Calculated properties

When Pb_Tl in Na₂AgTlCl₆ (R3, no. 146) (1/4 substitution) is calculated with DFT-HSE06, the theoretical largest gap near EF is 2.073 eV and the maximum local spin moment is 0.112 μ_B.